Calculated properties

1. Tb₃CuSiS₇ (P6₃): r2SCAN meta-GGA (remark: signs depend on the cell's orientation) piezoelectric stress coefficient e14 -0.08 C m⁻², piezoelectric stress coefficient e15 -0.28 C m⁻², piezoelectric stress coefficient e31 -0.43 C m⁻², piezoelectric stress coefficient e33 1.35 C m⁻²
2. BiGaZrO₅ (bismuth gallium zirconium oxide) (C2/c), holes: r²SCAN+SOC maximum power factor divided by relaxation time at 300 K 12 ×10¹⁰ W/(m K² s), maximum power factor divided by relaxation time at 600 K 26 ×10¹⁰ W/(m K² s), maximum power factor divided by relaxation time at 900 K 33 ×10¹⁰ W/(m K² s)